Compound  Case  Method  Distance between Co and S [angstrom]
gaseous CoS  name: cobalt monosulfide  ωB97X-D3(BJ)  1.979